Computed values

Crystal	Symmetry	Theory	Volume [Å³/atom]
BIr2Sm	No. 180	PBE	16.3